Calculated properties

Crystal; Symmetry; Functional; Remark; Result
Cr2 O5 V1; P1̄, triclinic; r²SCAN+U; -; volume 10.0 Å³ per atom
Er3Ni4Ge4; Immm; r2SCAN meta-GGA; 4f moments left out; net moment 0.00 μB per atom
ErCrCoSi2; P4/mmm; r2SCAN meta-GGA; -; energy of formation -0.66 eV per atom
NiAs-type nickel bismuthide; -; r²SCAN+rVV10; -; net moment 0.00 μB per atom
Fe1 Sc1; R3̄m, rhombohedral; r2SCAN meta-GGA; -; "largest atomic moment 2.55 μB; magnetisation 0.57 T; size of the spin polarisation at Fermi level 13 %; lead of parallel spins over the best other order 30 meV per magnetic atom"
Fe1 Li3 O4; P2/c, monoclinic; r²SCAN+U; -; net moment 0.00 μB per atom
Co1 F7 In1; Cm, monoclinic; r²SCAN+U+rVV10; -; "largest atomic moment 3.16 μB; magnetisation 0.00 T; lead of parallel spins over the best other order -36 meV per magnetic atom"
Be2 Ge1 N2 O1; Cmc2₁, orthorhombic; r2SCAN meta-GGA; -; calculated least direct gap 4.81 eV
Pd2 S1; Imma, orthorhombic; r²SCAN+rVV10; -; calculated band gap 0.00 eV
Zn3HfS5; P3m1; r²SCAN+rVV10; -; energy of formation -1.09 eV per atom
silicon ditelluride; P2₁/c, monoclinic; r²SCAN+rVV10; -; net moment 0.00 μB per atom
ZrTa2O7; Pnna; r²SCAN+rVV10; -; "density 7.71 g/cm³; energy above competing phases 43 meV/atom; cohesive energy 7.55 eV/atom"
Bi4As2S3; Pnma; r²SCAN+rVV10; -; volume 26.4 Å³ per atom
Mn8 Si1 V7; Pm3̄m, cubic; r2SCAN meta-GGA; -; energy of formation -0.27 eV per atom
AlPO4; I-4; HSE06 hybrid DFT; -; calculated least direct gap 7.79 eV
In1 Mg3 Sr1; P6₃mc, hexagonal; r2SCAN meta-GGA; -; energy of formation -0.20 eV per atom